Computed values

PdFeO2 (space group #166)
functional: DFT (r2SCAN)
remark: doubtful: the cell may not be fully relaxed
volume: 10.8 Å³ per atom

Zr4TaN4 (space group #87), +3% (001) biaxial strain
functional: BEEF-vdW
volume: 13.7 Å³ per atom